Crystal, Symmetry, Case, experiment, Method, Result
KNaLaAg(BO3)2, P21/c, -, -, HSE06 hybrid DFT, calculated least direct gap 4.45 eV; density 4.16 g/cm³; energy above competing phases 22 meV/atom
MgAl₂SiAs₄, I4̄, temperature: 300, -, "Boltzmann equation in PET-MAD, on a structure that the potential relaxed and DFT didn't", share of the lattice thermal conductivity that is tunnelling between modes at 300 K by the Boltzmann equation in a learned potential 0.27 %; share of the heat-carrying phonons' scattering that is by four-phonon collisions at 300 K by the Boltzmann equation in a learned potential 12.0 %; free path beyond which half of the heat is carried at 300 K by the Boltzmann equation in a learned potential 267.0 nm; lattice thermal conductivity along a at 300 K by the Boltzmann equation in a learned potential 36.43 W/(m K); lattice thermal conductivity along b at 300 K by the Boltzmann equation in a learned potential 36.43 W/(m K); lattice thermal conductivity along c at 300 K by the Boltzmann equation in a learned potential 31.40 W/(m K)
Sc7B8O3, P-6m2, -, -, r2SCAN meta-GGA, "resistivity at 300 K of a square wire 8 nm wide in r2SCAN, with any correction for spin-orbit coupling 37.8 μΩ cm; Drude lifetime of the electrons at 300 K in r2SCAN, with any correction for spin-orbit coupling 21.7 fs; phonon-limited resistivity at 77 K by Ziman's formula in r2SCAN, with any correction for spin-orbit coupling 0.70 μΩ cm; plasma energy in r2SCAN, with any correction for spin-orbit coupling 3.07 eV; rise of the phonon-limited resistivity with temperature at 300 K 0.518 % per K; ratio of the highest to the lowest resistivity by direction in r2SCAN, with any correction for spin-orbit coupling 3.28"
SrCu₂Be, R3̄m, (101̄7) face, -, r2SCAN meta-GGA, surface energy 1.01 J/m2
Na₂Zn₁₇, R3̄m, -, -, r2SCAN meta-GGA, width of the hyperbolic range of photon energy 0.00 eV; chroma C* 0.0; lightness L* 90; redness a* 0.00; yellowness b* 0.0; least plasma energy over polarisations 5.21 eV
magnesium arsenide, Ia3̄, temperature: 300, -, "Boltzmann equation in PET-MAD, on a structure that the potential relaxed and DFT didn't", share of the lattice thermal conductivity that is tunnelling between modes at 300 K by the Boltzmann equation in a learned potential 8.97 %; share of the heat-carrying phonons' scattering that is by four-phonon collisions at 300 K by the Boltzmann equation in a learned potential 4.4 %; free path beyond which half of the heat is carried at 300 K by the Boltzmann equation in a learned potential 83.2 nm; lattice thermal conductivity along a at 300 K by the Boltzmann equation in a learned potential 4.81 W/(m K); lattice thermal conductivity along b at 300 K by the Boltzmann equation in a learned potential 4.81 W/(m K); lattice thermal conductivity along c at 300 K by the Boltzmann equation in a learned potential 4.81 W/(m K)
Mg2SnTa2O9, R-3c, temperature: 300, -, Boltzmann equation in the hybrid HSE06, "mean lattice thermal conductivity in HSE06 at 300 K 6.4 W/(m K); lattice thermal conductivity in its worst direction at 300 K by the Boltzmann equation in HSE06 6.10 W/(m K); ratio of the best direction's lattice thermal conductivity to the worst's at 300 K by the Boltzmann equation in HSE06 1.07; mean width of the phonons, as a share of their frequency, at 300 K by the Boltzmann equation in HSE06 1.91 %; share of the lattice thermal conductivity that is tunnelling between modes at 300 K by the Boltzmann equation in HSE06 8.39 %"
tungsten trioxide, Aem2, -, "WO3 (P21/c): smallest direct gap 3.5 eV (direct optical gap, photoelectrochemical), density 7.27 g/cm³", HSE06 hybrid DFT, calculated least direct gap 3.32 eV; density 6.70 g/cm³; energy above competing phases 10 meV/atom